First-principles data

Mn substituting for Si at the Σ5 (210)[001] symmetric tilt grain boundary in fluorite NiSi2 (1.30 nm² per solute atom) was studied in r²SCAN (remark: not checked against measurements; the cut leaves faces that lie above the crystal's plain ones), where its ΔW_sep per solute atom (Rice-Wang), solute at the most stable site of either fracture surface, negative for embrittlement equals 0.33 eV, its solute-induced change in work of separation, with the solute at its most stable site on either fracture surface equals 0.04 J/m² and its free-surface segregation energy ΔE_seg^FS in NiSi2, relative to the solute on a substitutional bulk site, for the most stable site on either fracture surface (negative = segregation favored) equals 0.32 eV.
Within RPBE, the Sn atom at the [1-210]-axis symmetric tilt grain boundary on the (20-21) plane of hcp Ru (0.72 nm² per solute atom) (remark: only its sign in r2SCAN was checked against measurements) is found to have a ΔW_sep per solute atom (Rice-Wang), solute at the most stable site of either fracture surface, negative for embrittlement of -1.60 eV.
Within r²SCAN, Ni segregant at the coincidence interface between Ir(111) and β-Si3N4(0001) (one solute per 1.60 nm² of interface, lattice-matched at 25:3 surface cells with a 30° twist, mismatch strain of 3.2% and 3.2% taken up by Si3N4) (remark: this method missed its lab check; an idealized interface, with no sites tried inside the Si3N4; the fracture surfaces are metastable) is found to have a Rice-Wang strengthening energy per solute atom (positive = strengthening, negative = embrittling), solute remaining on the Ir surface of 0.25 eV and a W_sep(segregated) − W_sep(clean), solute on the Ir free surface of 0.03 J/m².
Within r²SCAN, Cu replacing Sc at the coincidence interface between Al3Sc(111) and Ru(0001) (0.87 nm² of interface per solute atom, supercell with 3:13 surface cells, rotation angle 16.1°, in-plane strains in Ru of 2.7% and 2.7%) (remark: this method missed its lab check; an idealized interface, with no sites tried inside the Ru; the conductor would break within itself first) is found to have a free-surface minus interface segregation energy per solute atom (Rice-Wang, negative = embrittling), with the solute on the Al3Sc fracture surface of 0.93 eV and a ΔW_sep (solute on the Al3Sc fracture surface) of 0.17 J/m².